PET-MAD-S 1.6 (machine-learned potential) gives ThCu2Pb2 (space group P4/nmm) a mean atomic volume of 22.3 Å³/atom.
MEAM (force field) gives MnFeCo2 (space group No. 10) (+2.4% equibiaxial strain in (010)) a mean atomic volume of 11.7 Å³/atom.